Computed values

crystal, symmetry, system, method, result, measured
ordered Ba0.25Sr0.75F2, #166, +0.5% biaxial strain in the (0001) plane, GGA-PBEsol, strain-induced change in total energy 0.118 meV per atom; mean in-plane stress (negative in compression) 0.550 GPa, -
ZrGe (zirconium monogermanide), #63, -, GGA-PBEsol, density 6.549 g cm⁻³; mean nearest-neighbour distance 2.755 Å; lattice constant a 3.764 Å; length of lattice vector b 6.505 Å; c-axis length 6.787 Å; average distance from the Zr site to its 10 nearest neighbors 3.083 Å, -
TiGeSi, Fdd2, at 4.5 GPa, GGA-PBE, cell volume per atom 14.6 Å^3/atom, -
HfGeO4, P-4m2, -, GW (G₀W₀@PBE), computed minimum direct energy gap 2.384 eV, -
ordered Hf0.5Zr0.5O2, #7, -, LAK, computed bandgap 4.42 eV, -
Ir (iridium), #229, -, GGA-PBEsol, density 21.85 g cm⁻³; mean nearest-neighbour distance 2.667 Å; lattice constant a 3.080 Å; shortest interatomic distance involving Ir 2.667 Å, "Ir (fcc, Fm-3m): density = 22.42 g/cm³ (293 K)"
NbW3 intermetallic, #65, +3% biaxial strain in the (001) plane, PW91, DOS within ~0.2 eV of E_F 0.441 states/eV per atom; strain-induced change in total energy 38.01 meV per atom; mean in-plane stress (negative in compression) 11.26 GPa, -
Sc3InGa2N6 (scandium indium gallium nitride), #8, -1.5% biaxial strain in the (001) plane, GGA-PBEsol, direction-averaged hole mass m_h (harmonic mean) 0.653 m₀; strain-induced change in total energy 4.978 meV per atom; mean in-plane stress (negative in compression) -5.120 GPa, -